| Formula | Symmetry | Case | Functional | Remark | Result |
|---|---|---|---|---|---|
| HfZrTiSiO8 | P2 | - | DFT (r2SCAN) | doubtful | directionally averaged hole effective mass (harmonic mean) 2.770 m₀ |
| SnGe2Si3N8 | C2 | - | mBJ | doubtful | directionally averaged hole effective mass (harmonic mean) 1.570 m₀ |
| BaAl2HfO6 | P4/mmm | under 2.5 GPa | DFT (PBE) | doubtful | directionally averaged hole effective mass (harmonic mean) 2.220 m₀ |
| MgScGaO4 | R3m | - | DFT (LDA) | - | directionally averaged hole effective mass (harmonic mean) 1.405 m₀ |
| CdPbTe2 | P3m1 | - | PBEsol+D3(BJ) | - | directionally averaged hole effective mass (harmonic mean) 0.408 m₀ |
| La4Se3S2O2 | Amm2 | - | AM05 | doubtful | directionally averaged hole effective mass (harmonic mean) 1.220 m₀ |
| Cd2Zn6S5Se3 | P3m1 | +1.5% biaxial strain in the (11-20) plane | DFT (PBE) | - | directionally averaged hole effective mass (harmonic mean) 0.373 m₀ |
| SiSbAsO7 | P63 | +2.4% biaxial strain parallel to (11-20) | DFT (PBE) | - | directionally averaged hole effective mass (harmonic mean) 3.001 m₀; elastic strain energy 6.839 meV/atom; average in-plane normal stress (+ tensile, − compressive) 3.427 GPa |
| PbAl2ZrO6 | I-42m | - | LAK | - | directionally averaged hole effective mass (harmonic mean) 0.795 m₀ |
| Ga3AlN4 | R-3m | +1.5% (0001) biaxial strain, out-of-plane dimension fixed | rVV10 | - | directionally averaged hole effective mass (harmonic mean) 0.736 m₀ |
| Cs2NaInCl6 | Fm-3m | +0.8% biaxial strain in the (001) plane | optB88-vdW | doubtful | directionally averaged hole effective mass (harmonic mean) 1.662 m₀ |
| Ga2AlSbAs2 | Cm | - | vdW-DF-cx | - | directionally averaged hole effective mass (harmonic mean) 0.082 m₀ |
| BaHgF4 | R-3m | - | DFT (PBEsol) | doubtful | directionally averaged hole effective mass (harmonic mean) 2.430 m₀ |
| Se3Cl2 | P21/c | - | DFT (LDA) | doubtful | directionally averaged hole effective mass (harmonic mean) 1.423 m₀ |
| Sc6InN7 | C2/m | - | DFT (PBEsol) | - | directionally averaged hole effective mass (harmonic mean) 0.457 m₀; Hill shear modulus 148.2 GPa; polycrystalline Young's modulus (Hill) 359.2 GPa |
| CuAlCl4 | P2/m | +1.2% uniaxial strain along [100] | PBE+D4 | doubtful | directionally averaged hole effective mass (harmonic mean) 4.429 m₀ |